DFT results

| Compound | System | Functional | Remark | Result |
|---|---|---|---|---|
| α-cristobalite SiO2(101) with 4.9 single silanols per nm² | Cl atom (in Cl2H3HfN2; bonded to Hf; one of 2 alike) of the adsorbed product of the step O-HfCl3* + N2H4 → O-HfCl2(NHNH2)* + HCl (earlier: HfCl4 binds at O-H and loses Cl as HCl), coverage 0.61 per nm² | r2SCAN ΔSCF on r2SCAN+rVV10 geometries | its lab check passed, but had no case like this; the product may have lower forms | core-level Cl 2p3/2 binding energy (from the vacuum level of the adsorbate-free surface, calibrated to one measured line) 204.47 eV |
| pristine molybdenum (110) substrate | Cl atom (in Cl4Ta; bonded to Ta, and to 2 Mo of the surface; one of 2 alike) of the adsorbed product of the step TaCl5 → TaCl4* + Cl*, surface coverage 0.89 nm⁻² | RPBE ΔSCF on r2SCAN+rVV10 geometries | its lab check passed, but had no case like this; the product may have lower forms | core-level Cl 2p3/2 binding energy (from the Fermi level, calibrated to one measured line) 199.24 eV |
| (-111)-oriented monoclinic HfO2 after surface hydroxylation (2.3 × 10¹⁴ terminal and 2.3 × 10¹⁴ bridging OH groups/cm²) | Cl atom (in ClOS; bonded to S, and to Hf of the surface) of reacted SOCl2 (split into ClOS (on Hf and O) and Cl (on Hf)), surface coverage 0.76 nm⁻² | PBEsol ΔSCF on r2SCAN+rVV10 geometries | its lab check passed, but had no case like this; other products may be lower | core-level Cl 2p3/2 binding energy (from the vacuum level of the adsorbate-free surface, calibrated to one measured line) 204.22 eV |
| bare C54-phase TiSi2(001) | Cl atom (bonded to B, and to Ti of the surface; one of 3 alike) of intact adsorbed BCl3, surface coverage 0.64 nm⁻² | PBEsol ΔSCF on r2SCAN+rVV10 geometries | its lab check passed, but had no case like this; the thin slab distorts; the surface is metastable, as it has a lower form | core-level Cl 2p3/2 binding energy (from the Fermi level, calibrated to one measured line) 199.98 eV |
| GaN(10-10) (clean surface) | Cl atom (in BCl2; bonded to B; one of 2 alike) of reacted BCl3 (split into BCl2 (on N) and Cl (on Ga)), surface coverage 1.01 nm⁻² | HSE06 ΔSCF on r2SCAN+rVV10 geometries | its lab check passed, but had no case like this; other products may be lower | core-level Cl 2p3/2 binding energy (from the vacuum level of the adsorbate-free surface, calibrated to one measured line) 205.69 eV |
| a-InGaZnO4 (6.9 OH/nm²) | Cl atom (bonded to Si, and to Zn of the surface; accepting an H bond from O) of intact adsorbed SiCl4, surface coverage 0.86 nm⁻² | r2SCAN ΔSCF on r2SCAN+rVV10 geometries | its lab check passed, but had no case like this; one small patch, and a learned potential made the glass; the surface is metastable, as it has a lower form; at best metastable, as a reacted form is lower | core-level Cl 2p3/2 binding energy (from the vacuum level of the adsorbate-free surface, calibrated to one measured line) 203.55 eV |
| hydroxylated α-Al2O3(0001), with 15.3 bridging OH per nm² | Cl atom (in Cl2Hf; bonded to Hf) of the adsorbed product of the step O-H* + O-HfCl3* → (O)2HfCl2* + HCl (earlier: HfCl4 binds at O-H and loses Cl as HCl), coverage 0.73 per nm² | PBEsol ΔSCF on r2SCAN+rVV10 geometries | its lab check passed, but had no case like this; the product may have lower forms | core-level Cl 2p3/2 binding energy (from the vacuum level of the adsorbate-free surface, calibrated to one measured line) 202.38 eV |
| hydroxyl-terminated bixbyite Y2O3(111) with 3.1 bridging OH groups per square nanometer | Cl atom (in Cl3Hf; bonded to Hf, and to Y of the surface; accepting an H bond from O) of the adsorbed product of the step O-H* + HfCl4 → O-HfCl3* + HCl, surface coverage 0.52 nm⁻² | PBEsol ΔSCF on r2SCAN+rVV10 geometries | its lab check passed, but had no case like this; the product may have lower forms | core-level Cl 2p3/2 binding energy (from the vacuum level of the adsorbate-free surface, calibrated to one measured line) 202.20 eV |